DFT results

r2SCAN+rVV10 run on La-substituted Al₀.₆₇Sc₀.₃₃N in the layered hexagonal phase, kept flat, with La at 8.33% cation-site occupancy, +1% biaxial strain relative to the wurtzite phase's (0001) plane, one Al₂₈Sc₁₆La₄N₄₈ SQS cell finished: cell volume divided by the number of cation sites = 22.71 Å^3, axial ratio c/a = 1.379, σin-plane, mean (+ tensile, − compressive) = -17.4 GPa
RPBE on rescaled r2SCAN geometries run on Cu (copper) (Fm3̄m, #225), substitutional-interstitial Ag-O pair (Ag on the Cu site), 108-atom host supercell (remark: not checked against measurements) finished: binding energy (most stable structure identified, positive for attraction and negative for repulsion) = 0.105 eV
r2SCAN+rVV10 run on wurtzite-phase AlN(0001) capacitor with IrO₂-terminated SrIrO₃(001) top and bottom electrodes shorted together, 8 cation planes thick, cubic perovskite SrIrO3 strained to fit the film, single domain (remark: the same calculation in HSE06 missed its lab check; an electrode reconstructed; an interface reacted) finished: electron injection barrier at the electrode from which the polarization points away = 3.43 eV, n-type SBH (polarization into the interface) = 2.94 eV, hole barrier height for polarization directed away from the interface = 1.49 eV, hole Schottky barrier height with polarization pointing toward the interface = 1.98 eV
HSE06 hybrid DFT run on hexagonal gallium(III) nitride, substitutional Fe on the Ga site adjacent to a vacant Ga site, minimum-energy geometry along the jump path (remark: a rival form or path lies close; not checked against measurements) finished: relaxation volume ΔV_rel of the -3 charge state, Fermi energy at the valence band edge = 6.0 Å^3, relaxation volume in charge state -3 with the Fermi level at the conduction band minimum = -12.3 Å^3
r2SCAN+rVV10 run on adsorbate-free InN(112̄0), reaction Be (adatom) + In (top layer) → Be (top layer) + In (adatom) (incorporation of an adatom), 1.40 nm² supercell (remark: not checked against measurements) finished: incorporation energy E_inc, negative for favourable incorporation = -2.24 eV
r2SCAN with HSE06 band edges run on c-boron monophosphide, substitutional Hf on the B site (remark: spin-orbit coupling matters here, and is left out; less sure for a partly filled d or f shell; this method missed its lab check) finished: (1+/0) level relative to the valence band maximum = 1.64 eV, (1+/0) level's depth below the conduction band minimum = 0.32 eV
HSE06 on r2SCAN+rVV10 geometries run on In-substituted AlN in the layered hexagonal phase, kept flat, with In at 8.33% cation-site occupancy, -1% biaxial strain relative to the wurtzite phase's (0001) plane, one Al₄₄In₄N₄₈ SQS cell (remark: not checked against measurements) finished: relative energy with respect to the wurtzite film = 548.3 meV per formula unit
r2SCAN meta-GGA run on a-InGaZnO₄, O atom (bonded to 1 Ga and 2 Zn; 3.30 Å from the defect) at an O vacancy (charge +2; the missing O was bonded to 1 In and 2 Ga; nearest metals In at 2.1 Å, Ga at 2.6 Å, Ga at 2.7 Å, Ga at 2.8 Å and Zn at 3.0 Å) (remark: such values missed their lab check; a learned potential made the glass; includes a lasting rearrangement of the glass) finished: C_Q (e²qQ/h) of ¹⁷O = 4.84 MHz, EFG asymmetry parameter η = 0.08
PBE0-D3(BJ) run on gas-phase reaction BBr3(C2H4) → BBr3 + C2H4 (remark: this method missed its lab check; a ligand is only loosely held) finished: bond strength as the dissociation enthalpy at T = 298 K = 6.9 kJ/mol, reaction entropy at 298 K and 1 bar = 106 J/(mol K)
r2SCAN-D4//PBE0-D3(BJ) run on gas-phase reaction Ti(MeCp)(OtBu)3 → Ti(MeCp)(OH)(OtBu)2 + Me2C=CH2 (remark: not checked against measurements) finished: ΔH_rxn at 298 K = 76.5 kJ/mol
LAK on r2SCAN geometries run on amorphous In-Ga-Zn oxide (In:Ga:Zn = 3:2:1), Ga atom (bonded to 4 O; 2.73 Å from the defect) at an O vacancy holding one H (charge +1; as H on metal; the missing O was bonded to 3 In and 1 Ga; nearest metals In at 1.9 Å, In at 2.2 Å, In at 2.6 Å, Ga at 2.7 Å and In at 3.8 Å) (remark: such values missed their lab check; a learned potential made the glass; the sign means little, as η is near 1) finished: ⁷¹Ga NMR quadrupolar coupling parameter C_Q = -25.1 MHz
HSE06 (partly with r2SCAN force constants) + T-matrix and Boltzmann transport run on zinc-blende carborundum, P at an interstitial site, 1E20 defects/cc, defect charge +5, free-carrier scattering off (remark: the same calculation in r2SCAN missed its lab check on dopants that give free carriers; the defect's scattering is probably a little low; may not be converged in the phonon mesh) finished: lattice thermal conductivity at 300 K with a boundary scattering length of 20 nm = 26.5 W/mK, lattice thermal conductivity at 300 K with a boundary scattering length of 100 nm = 57.2 W/mK, lattice thermal conductivity at 300 K with a boundary scattering length of 1000 nm = 119 W/mK
r2SCAN+rVV10 + harmonic transition-state theory on rescaled r2SCAN geometries and vibrations run on Ti2N (P42/mnm), C migration by the interstitial mechanism, at rest C takes a site of N and pushes that atom out, in the fastest direction, along [001] (remark: not checked against measurements; the lowest interstitial has a host atom off its site, which may take a high barrier to reach; in the undisturbed crystal it would dissolve less, bind to vacancies much more strongly and perhaps move faster; reaching this path from the most stable site may cost more) finished: log10 diffusivity (m²/s, T = 100 °C) = -18.4, log10 diffusivity (m²/s, T = 400 °C) = -13.4, log10 diffusivity (m²/s, T = 800 °C) = -11.1, activation energy for diffusion from the Arrhenius slope at 400 °C = 0.82 eV, common logarithm of the diffusion frequency factor D₀ in m²/s at 400 °C = -7.3
scalar-relativistic r2SCAN run on single gas-phase pair of neutral C and Te atoms, b = 0 trajectory on the lowest electronic state found, as a function of relative translational energy (remark: not checked against measurements) finished: classical turning point at 1 eV = 1.470 Å, classical turning point at 3 eV = 1.424 Å, classical turning point at 10 eV = 1.312 Å, classical turning point at 30 eV = 1.141 Å, classical turning point at 100 eV = 0.884 Å, classical turning point at 300 eV = 0.649 Å
rev-vdW-DF2 run on subsurface interstitial O under the Si-terminated tetragonal WSi2(112) surface, the most weakly bound atom of an adsorbed layer of 9.7 O atoms/nm² (8 per cell), with the others left on the surface, most stable site up to 2.15 Å deep (remark: this method missed its lab check on pure metals; the layer reconstructs the surface, and other reconstructions may be lower; metastable, as a structure with another adatom moved lies lower) finished: energy with respect to surface-adsorbed O = 1.57 eV
HSE06-D3(BJ)//r2SCAN+rVV10 run on amorphous HfO2 with 6.7 OH per nm², reaction O-H* + AlMe2(OiPr) → O-AlMe2* + iPrOH (AlMe2(OiPr) = isopropoxodimethylaluminium), 1.19 nm² cell (remark: not checked against measurements; one patch of a glass that a learned potential made) finished: ΔE, separated reactants → adsorbed products = -2.36 eV, ΔE, separated reactants → separated products = -1.83 eV, desorption energy of the gaseous by-product = 0.53 eV